First-principles data

## Sr$_3$Ga$_3$N$_5$ (P-1, no. 2)
DFT-r2SCAN results
average Bader charge of Sr: 1.48 e
average Bader charge of Ga: 1.49 e
average Bader charge of N: -1.78 e

## Cu2SnTe3 (Imm2)
r2SCAN+rVV10 results
average Bader charge of Cu: 0.20 e
average Bader charge of Sn: 0.73 e
average Bader charge of Te: -0.38 e

## La$_4$GaNTe (Cmcm, no. 63)
r2SCAN+rVV10 results
average Bader charge of La: 1.29 e
average Bader charge of Ga: -1.84 e
average Bader charge of N: -1.79 e
average Bader charge of Te: -1.53 e

## Mg3Au4In7 (C2/m)
DFT-r2SCAN results
average Bader charge of Mg: 1.55 e
average Bader charge of Au: -1.39 e
average Bader charge of In: 0.13 e